At the HSE06 ΔSCF on r2SCAN+rVV10 geometries level, an O atom (in Cl3HOTa; bonded to H and Ta; accepting an H bond from O) of the adsorbed product of the step O-TaCl4* + H2O → O-TaCl3(OH)* + HCl (earlier: TaCl5 binds at O-H and loses Cl as HCl) on (101) surface of α-cristobalite SiO₂ with a single-silanol density of 4.9 nm⁻² (coverage = 0.61/nm2) (remark: its lab check passed, but had no case like this; the product may have lower forms) shows an O 1s core-electron binding energy (CEBE) from the adsorbate-free substrate's vacuum level on a scale anchored to one measured line of 538.26 eV and an O 1s binding energy shift relative to the substrate peak of 0.31 eV.